Al2O3 on (0001) GaN, O atom (bonded to 1 H at 0.98 Å and 2 Al at 1.85 to 1.89 Å; bonded to the added H; 5.1 Å into the amorphous Al2O3 from the interface at the N face (000-1) of GaN) at interstitial H (charge +1; 5.3 Å into the amorphous Al2O3 from the interface at the N face (000-1) of GaN) in a stack by PBEsol ΔSCF on HSE06 geometries (remark: atoms' shifts narrowly missed their lab check; one small model of the interface; the glass has partly ordered; includes a wider rearrangement of the stack) -> O 1s binding energy shift relative to the average inside the defect-free amorphous Al2O3 1.39 eV, O 1s core-level shift in the initial-state approximation, relative to the average for atoms inside the amorphous Al2O3 in the absence of the defect 1.23 eV, ΔBE(O 1s), final-state component, w.r.t. avg. BE inside defect-free a-Al2O3 0.16 eV